DFT results

PBEsol predicts that the neutral Si vacancy (site 1 of 4) in orthorhombic GeSi4C (space group Imm2) (30-atom supercell) has a mean outward relaxation of the nearest neighbours around the defect of -0.432 angstrom and a maximum host-atom displacement Δr_max of 0.546 angstrom.